First-principles data

compound & functional & work of separation [J m-2] & effective work of adhesion min(W_sep, 2γ_metal) [J m-2] & θc [°] & interface spacing [angstrom] \\
\hline
WSi-terminated W5Si3(110) (W5Si3 structure) covered by Ag(001) & r²SCAN+rVV10 & 2.74 & 2.59 & 0 & 2.06 \\